Computed values

bare Si(100), with buckled dimers (p(2×2)), one impact of a neutral 75 eV Ar atom, incident along the normal, aimed at a point 0.1 Å from the middle of the widest gap between the top atoms, on a line that passes 2.00 Å from Si 1.4 Å below the top and 0.10 Å from Si 2.7 Å below the top, slab at 0 K, depths below the host's highest atom, negative above it by r²SCAN molecular dynamics (remark: one trajectory, not a mean) → change in potential energy ΔU at t = 0.7 fs -0.02 eV, change in potential energy ΔU at t = 4.1 fs 0.05 eV, change in potential energy ΔU at t = 7.5 fs 0.38 eV, change in potential energy ΔU at t = 10.9 fs 1.57 eV, change in potential energy ΔU at t = 14.4 fs 5.22 eV, change in potential energy ΔU at t = 18 fs 13.34 eV
bare TiN(100) modified by 3:1 Cl-for-N replacement (2.8/nm²), recoil ejection of N from the surface, N sitting 2.65 Å below the top atom, 4-fold coordinated to substrate Ti, one run after a 11.79 eV kick straight out along the normal, lateral cell area 0.71 nm², 0 K by r²SCAN molecular dynamics → change in potential energy ΔU at t = 4.3 fs 1.18 eV, change in potential energy ΔU at t = 9.02 fs 3.95 eV, change in potential energy ΔU at t = 13.7 fs 6.30 eV, change in potential energy ΔU at t = 20.72 fs 8.22 eV, change in potential energy ΔU at t = 29.36 fs 8.67 eV, change in potential energy ΔU at t = 44.13 fs 9.28 eV
fluorinated ($\bar{1}$11) surface of monoclinic HfO$_{2}$ with 18.3 fluorine atoms per square nanometer, one impact of a neutral 25 eV He atom, vertical incidence, aimed 0.1 Å from the highest Hf, line passing 0.54 Å from an F at z = +1.8 Å and 0.10 Å from an Hf at z = 0 (z up from the top), slab 0 K, depth below the host's top atom, negative above by r²SCAN molecular dynamics (remark: one trajectory, not a mean) → change in potential energy ΔU at t = 11.7 fs 0.83 eV, change in potential energy ΔU at t = 13.9 fs 1.09 eV, change in potential energy ΔU at t = 22.7 fs 3.08 eV, change in potential energy ΔU at t = 31.9 fs 5.81 eV, change in potential energy ΔU at t = 38.7 fs 3.24 eV, change in potential energy ΔU at t = 47.6 fs 3.61 eV